When an O vacancy with added NH near the interface of amorphous HfO2 on amorphous InGaZn4O7 (0.6 Å into the amorphous InGaZn4O7 from interface 1) is calculated with HSE (remark: one site in one model; shallow levels aren't counted; the passivant doesn't stay bonded at the defect; includes a wider rearrangement of the stack; a more oxidized form may be more stable; its depth differs with its charge), the thermodynamically stable charge state with E$_F$ at the valence band maximum of amorphous InGaZn$_4$O$_7$ is 6 e.